compound & space group & system & functional & remark & result \\
\hline
CoF$_{4}$Li$_{2}$ & Imma, No. 74 & - & r2SCAN+U & the magnetic order is undecided & largest atom-resolved magnetic moment 2.62 μ_B; μ_0M_s 0.00 T; FM stabilisation energy against the most favourable competing order 0.0 meV per magnetic atom \\
AsNiTa$_{2}$(100) slab & P2$_{1}$/m, No. 11 & spin-restricted & r2SCAN+rVV10 & - & surface energy γ 2.19 J/m² \\